Simulation summary

Within vdW-DF2, AlH3(NMe3) adsorbed on bare Mo(110) (coverage 0.89 per nm², intact) (remark: at best metastable, as a reacted form is lower in r2SCAN+rVV10) is found to have a shortest bond from adsorbate Al to surface Mo of 2.65 Å.